Computed values

DFT-HSE06 run on beta-Ga2O3 [C2/m], Li on Ga's site next to S on O's site, charge -1, spin 1/2, on the Ga site with 4 O at a mean 1.84 Å and the O site with 3 Ga at a mean 1.91 Å, about Cs symmetry, nucleus: Li with 3 O at 1.82 to 1.83 Å and 1 S at 2.37 Å, part of the defect, 2.37 Å from the atom with the most spin (remark: this charge is never the stable one) finished: a_iso(⁷Li) = -2.12 MHz, ⁷Li dipolar hyperfine coupling T (A∥ = a_iso + 2T) = 1.69 MHz, e²qQ/h for ⁷Li = -0.38 MHz, η_Q = 0.20, Voronoi spin population of the atom = 0.009 electrons
DFT-HSE06 run on baddeleyite-type hafnium(IV) oxide, pair made of substitutional yttrium on the hafnium site and lithium in an interstitial position, charge -1, spin 1/2, about C1 symmetry, nucleus: Li with 5 O at 1.84 to 2.12 Å and 2 Hf at 2.44 to 2.59 Å, part of the defect, 2.44 Å from the atom with the most spin (remark: this charge is never the stable one) finished: a_iso(⁷Li) = -0.23 MHz, ⁷Li dipolar hyperfine coupling T (A∥ = a_iso + 2T) = 0.71 MHz, e²qQ/h for ⁷Li = -0.31 MHz, η_Q = 0.52, Voronoi spin population of the atom = 0.008 electrons, p-projected spin magnetization within the atom's PAW sphere = 0.001 electrons
DD-PBE0 on HSE06 geometries run on wurtzite AlN [P63mc], Be on Al's site next to Li on Al's site, charge -1, spin 1, about C1 symmetry, nucleus: Li with 4 N at 1.91 to 2.30 Å, part of the defect, 2.18 Å from the atom with the most spin finished: a_iso(⁷Li) = -1.42 MHz, ⁷Li dipolar hyperfine coupling T (A∥ = a_iso + 2T) = -1.63 MHz, e²qQ/h for ⁷Li = 0.37 MHz, Voronoi spin population of the atom = 0.073 electrons
DFT-HSE06 run on wurtzite gallium mononitride, pair made of substitutional indium on the gallium site and substitutional lithium on the gallium site, charge -1, spin 1/2, about Cs symmetry, nucleus: Li with 4 N at 1.95 to 2.36 Å, part of the defect, 2.36 Å from the atom with the most spin finished: a_iso(⁷Li) = -6.91 MHz, ⁷Li dipolar hyperfine coupling T (A∥ = a_iso + 2T) = 2.73 MHz, e²qQ/h for ⁷Li = -0.38 MHz, η_Q = 0.02, Voronoi spin population of the atom = 0.020 electrons, PAW-sphere s spin population of the atom = -0.001 electrons